{"compound": "antiperovskite Co3CuN", "method": "r²SCAN", "bulk modulus [GPa]": 215}
{"compound": "rhombohedral Ti3WC4", "space_group": "R-3m", "method": "r²SCAN", "atomic volume [A^3/atom]": 10.2}